First-principles data

Within LDA, CuAlCl2Br2 (Cm) (-1% uniaxial strain along [010]) is found to have a me* of 0.36 m0.
Within PBEsol, a 2D sheet of Al₆Se₅S (remark: doubtful) is found to have a me* of 0.51 m0.
Within PBE, SrMgHfPbO₆ (#25) (in the SrMgHfTiO₆ lattice) is found to have a me* of 0.46 m0.
Within LDA+U, CdSnO₂ (#99) (in the MgSnO₂ lattice) is found to have a me* of 0.32 m0.
ordered Cd₀.₂₅Hg₀.₂₅Zn₀.₅S (#156) was studied in PBEsol, where its me* equals 0.10 m0.
Within r2SCAN, CsGeCl₃ (#221) (in the CsGeBr₃ lattice) is found to have a me* of 0.26 m0.
TaSbV2O10 (P4) (-0.8% biaxial strain in the (001) plane) was studied in RPBE, where its me* equals 1.21 m0.
Cd5S3Se2 (R3m) (-1% biaxial strain in the (11-20) plane) was studied in PBEsol, where its me* equals 0.08 m0.
Within AM05, ordered Mg₀.₅Cd₀.₂₅Zn₀.₂₅O (#99) is found to have a me* of 0.23 m0.
Ba₄Y₂ScInSe₁₀ (#8) was studied in r2SCAN, where its me* equals 0.53 m0.
Within rev-vdW-DF2, CsScCl₄ (#137) (remark: doubtful) is found to have a me* of 3.47 m0.
Within PBE, ordered Ga₀.₆Al₀.₄P₀.₄Sb₀.₆ (#44) is found to have a me* of 0.08 m0.
Within mBJ, In2GaAl2Sb5 (Cm) is found to have a me* of 0.06 m0.
CaNiO₂ (#166) was studied in PBEsol, where its me* equals 1.33 m0.
ordered GeS₀.₁₂₅Se₀.₈₇₅ (#8) ((001) biaxial strain, ε = +2.4%) was studied in LDA, where its me* equals 0.26 m0.
BAlAsBi (#160) was studied in PBEsol+D3, where its me* equals 0.29 m0.